Calculated properties

formula  theory  remark  result
the gas-phase protolysis HfCl3F + HF → HfCl2F2 + HCl  PBE0-D3(BJ)//ωB97X-D3(BJ)  the same calculation in ωB97M-V missed its lab check on activation energies  ΔH‡ (298 K, singlet path, vs. separated reactants) -8.8 kJ/mol
the gas-phase ligand exchange HfHI3 + SiH4 → HfH2I2 + SiH3I  CCSD(T)//ωB97X-D3(BJ)  not checked against measurements; the saddle lies below the separated products; its basis overbinds saddles with such heavy atoms, so the barrier is probably too low  ΔH‡ (298 K, singlet path, vs. separated reactants) 86.2 kJ/mol
gas-phase oxidative addition Rh(EtCp) + CH3OH → RhH(CH3O)(EtCp)  r2SCAN-D4//ωB97X-D3(BJ)  the same calculation in ωB97M-V missed its lab check on activation energies  ΔH‡ (298 K, singlet path, vs. separated reactants) -48.7 kJ/mol
vapor-phase conversion of AlH(CH3)2 and CF3 into Al(CH3)2 and CHF3 by an abstraction mechanism  CCSD(T)//ωB97X-D3(BJ)  the same calculation in ωB97M-V missed its lab check on activation energies  ΔH‡(298 K) relative to separated reactants on the doublet surface 8.9 kJ/mol